Computed values

* Mn2Pt5Ge [Pbam]: DFT-r2SCAN G 72 GPa, E-modulus 193 GPa
* SrSn2P2 [R-3m]: r²SCAN+rVV10 G 38 GPa, E-modulus 91 GPa
* Cu2O(SO4) [C2/m]: r²SCAN+U G 23 GPa, E-modulus 62 GPa
* Sc9Al3N2 [P-3m1]: DFT-r2SCAN G 60 GPa, E-modulus 148 GPa
* Ba3CdGa [Cmcm]: r²SCAN+rVV10 G 11 GPa, E-modulus 28 GPa
* eta6-Cu5Sn4 [C2]: DFT-r2SCAN G 43 GPa, E-modulus 113 GPa
* L12 CrNi3 [Pm-3m]: DFT-r2SCAN G 92 GPa, E-modulus 238 GPa
* AuPS4 [P-1]: r²SCAN+rVV10 G 8 GPa, E-modulus 20 GPa
* CsIr2O6 [Fd-3m]: DFT-PBEsol G 78 GPa, E-modulus 196 GPa
* rubidium trifluoromethoxide [P2_1/c]: r²SCAN+rVV10 G 7 GPa, E-modulus 18 GPa
* Pd8Si2P [C2/m]: DFT-r2SCAN G 41 GPa, E-modulus 115 GPa
* SrSc15Ge32 [Cm]: DFT-r2SCAN G 51 GPa, E-modulus 127 GPa